Task: estimate the DFT-r2SCAN result for Nb3 S4 [Pmma].
Answer: total magnetic moment per atom 0.00 μB per atom

Q: What does r2SCAN+rVV10 give for Al1 C2 N1 Si2 [Cmc2_1]?
A: The total magnetic moment per atom is 0.00 μB per atom.

Task: estimate the DFT-r2SCAN result for Al1 Ba2 N3 Ni1 [C2/m].
Answer: total magnetic moment per atom 0.00 μB per atom

Q: What does DFT-r2SCAN give for CaBe(CO3)2 [P-421m]?
A: The total magnetic moment per atom is 0.00 μB per atom.

Q: What does DFT-r2SCAN give for Mg3 Mn2 N4 [P2/m]?
A: The total magnetic moment per atom is 0.00 μB per atom.

Q: What does DFT-r2SCAN give for N5 Si1 W3 [P321]?
A: The total magnetic moment per atom is 0.00 μB per atom.

Q: What does DFT-r2SCAN give for Ca1 H18 Ru3 Sr5 [I-4m2]?
A: The total magnetic moment per atom is 0.00 μB per atom.

Task: estimate the DFT-r2SCAN result for Ge3 La1 N5 [P2_1/c].
Answer: total magnetic moment per atom 0.00 μB per atom

Q: What does DFT-r2SCAN give for Y3Cu5 [Cmcm]?
A: The total magnetic moment per atom is 0.00 μB per atom.

Task: estimate the DFT-r2SCAN result for Li1 P1 S1 Si1 [Pca2_1].
Answer: total magnetic moment per atom 0.00 μB per atom

Q: What does DFT-r2SCAN give for Cu1 Lu3 O5 [P-3c1]?
A: The total magnetic moment per atom is 0.00 μB per atom.

Q: What does DFT-r2SCAN give for Ni3 Pd5 Te1 [C2/m] (remark: the magnetic order is undecided)?
A: The total magnetic moment per atom is 0.30 μB per atom.

Task: estimate the r2SCAN+rVV10 result for Bi1 La1 O2 [P-1].
Answer: total magnetic moment per atom 0.00 μB per atom

Task: estimate the r2SCAN+U+rVV10 result for Ni1 O5 Sb2 Zn1 [P-1].
Answer: total magnetic moment per atom 0.00 μB per atom

Q: What does rev-vdW-DF2 give for BeF2 [Pbcm]?
A: The total magnetic moment per atom is 0.00 μB per atom.

Task: estimate the r2SCAN+U result for Cu3 Li1 Mn5 O12 [I2_12_12_1].
Answer: total magnetic moment per atom 0.71 μB per atom